Calculated properties

compound & symmetry & case & theory & remark & result \\
\hline
In2 S1 Se1 & P3m1 & - & HSE06@PBE & - & calculated smallest direct gap 1.158 eV \\
Mo1 S3 Sn1 Te1 & P3m1 & - & DFT (LDA) & - & formation energy -0.50 eV per atom \\
Hg1 P1 S2 Se1 & - & 2D form & DFT-PBE & - & ionization energy 5.92 eV \\
Co1 Fe1 Mn2 & Pmm2 & -1% strain applied along the [001] axis & DFT (r2SCAN) & doubtful & density of states within about 0.2 eV of the Fermi level 1.086 states/eV per atom; mean Fermi velocity 2.835 10⁵ m/s \\